{"formula": "rhombohedral NaCrN₂", "sg": "R3̄m", "xc": "DFT (r2SCAN)", "formation energy [eV per atom]": -0.29}
{"formula": "rhombohedral MnAg₇O₂", "sg": "R3̄m", "xc": "DFT (r2SCAN)", "formation energy [eV per atom]": -0.57}